Simulation summary

CaLaAg<sub>3</sub> in Cmcm; DFT-r2SCAN; (ρλ)_max (worst transport axis) 23.4 ×10⁻¹⁶ Ω m²
WOs<sub>3</sub> in P6<sub>3</sub>/mmc; DFT-r2SCAN; (ρλ)_max (worst transport axis) 11.7 ×10⁻¹⁶ Ω m²
Y8Te4Se3S in R-3m; r2SCAN+rVV10; (ρλ)_max (worst transport axis) 90.3 ×10⁻¹⁶ Ω m²
RhGeO4 in I41md; DFT-r2SCAN; (ρλ)_max (worst transport axis) 177 ×10⁻¹⁶ Ω m²; spin polarization P of the electric current -99 %